| formula | space group | method | remark | enthalpy of mixing ΔH_mix from the P-3m1 end members CaMgS2O8 and CaMgTe2O8 [meV per atom] |
|---|---|---|---|---|
| CaMgTeSO8 | P3m1 | PBEsol | doubtful: the cell and its end members may not have kept one structure | 52.84 |